HfZrCu3 (Cmcm) | PET-MAD-S 1.6 (machine-learned potential) (remark: without LO-TO splitting) | top zone-centre optical mode 254 cm-1
Cs2SiH2F4 (No. 12) | PBEsol (remark: without LO-TO splitting) | top zone-centre optical mode 1915 cm-1
Ga2Sr5 (No. 15) | PBEsol (remark: without LO-TO splitting) | top zone-centre optical mode 132 cm-1
La2MgSiO6 (No. 87) | MACE-MPA-0 (machine-learned potential) (remark: without LO-TO splitting) | top zone-centre optical mode 711 cm-1
Al4CuCo2 (No. 139) | EAM (force field) (remark: without LO-TO splitting) | top zone-centre optical mode 292 cm-1
Au3Rh2Y3 (No. 189) | MACE-MPA-0 (machine-learned potential) (remark: without LO-TO splitting) | top zone-centre optical mode 167 cm-1
Sc2SiS (No. 166) | PBEsol (remark: without LO-TO splitting) | top zone-centre optical mode 382 cm-1
ScY2Ge2 (No. 127) | SevenNet-0 (machine-learned potential) (remark: without LO-TO splitting) | top zone-centre optical mode 159 cm-1
Sn2Zr4CN (No. 164) | PET-OMAD-S (machine-learned potential) (remark: without LO-TO splitting) | top zone-centre optical mode 583 cm-1
SnNi3Pt4 (No. 139) | SevenNet-0 (machine-learned potential) (remark: without LO-TO splitting) | top zone-centre optical mode 186 cm-1
CaMg2Rh (Pnma) | PET-MAD-S 1.6 (machine-learned potential) (remark: without LO-TO splitting) | top zone-centre optical mode 301 cm-1
Al2Pd7Sr3 (No. 166) | PBEsol (remark: without LO-TO splitting) | top zone-centre optical mode 372 cm-1
Ir2HfY (No. 123) | vdW-DF2 (remark: without LO-TO splitting) | top zone-centre optical mode 170 cm-1
GaV4Ge (No. 123) | PET-OMat-S (machine-learned potential) (remark: without LO-TO splitting) | top zone-centre optical mode 321 cm-1
PbLaSbO6 (No. 149) | SevenNet-l3i5 (machine-learned potential) (remark: without LO-TO splitting) | top zone-centre optical mode 612 cm-1
Zn2HgSe2Te (No. 156) | Stillinger-Weber (force field) (remark: without LO-TO splitting) | top zone-centre optical mode 313 cm-1
PtTa5 (No. 12) | PBEsol (remark: without LO-TO splitting) | top zone-centre optical mode 186 cm-1
ScTi3In3 (P63/m) | MACE-MPA-0 (machine-learned potential) (remark: without LO-TO splitting) | top zone-centre optical mode 183 cm-1
GaCrSe3 (No. 11) | rVV10 (remark: without LO-TO splitting) | top zone-centre optical mode 270 cm-1
InCu2Rh (No. 119) | MACE-MPA-0 (machine-learned potential) (remark: without LO-TO splitting) | top zone-centre optical mode 196 cm-1
CuPdLa2Ge2 (No. 187) | PBEsol (remark: without LO-TO splitting) | top zone-centre optical mode 233 cm-1
Ba2CuZn (P63/mmc) | WC (remark: without LO-TO splitting) | top zone-centre optical mode 169 cm-1
NiAu2Sb6 (P-31m) | PET-OMat-S (machine-learned potential) (remark: without LO-TO splitting) | top zone-centre optical mode 192 cm-1
NiVLaP2 (No. 119) | PBEsol (remark: without LO-TO splitting) | top zone-centre optical mode 426 cm-1
Hf6In2S (Fm-3m) | PBEsol (remark: without LO-TO splitting) | top zone-centre optical mode 405 cm-1
Ti2PBi (No. 194) | PET-MAD-S 1.6 (machine-learned potential) (remark: without LO-TO splitting) | top zone-centre optical mode 403 cm-1
IrNi5Zn6 (Cmmm) | PBEsol (remark: without LO-TO splitting) | top zone-centre optical mode 277 cm-1
Fe3RuTi4 (No. 123) | PBEsol (remark: without LO-TO splitting) | top zone-centre optical mode 387 cm-1
IrMnTi4 (No. 123) | MACE-MPA-0 (machine-learned potential) (remark: without LO-TO splitting) | top zone-centre optical mode 304 cm-1
MgAu8Ga2 (C2/m) | PBEsol (remark: without LO-TO splitting) | top zone-centre optical mode 258 cm-1
Zr6C3O2 (No. 12) | PBEsol (remark: without LO-TO splitting) | top zone-centre optical mode 628 cm-1
Ti3Se (No. 82) | PBEsol (remark: without LO-TO splitting) | top zone-centre optical mode 309 cm-1